Calculations on Mg8RuIn2 (space group Immm, #71) with r²SCAN yield an average net Bader charge per Mg atom of 1.40 e, an average net Bader charge per Ru atom of -5.71 e and an average net Bader charge per In atom of -2.76 e.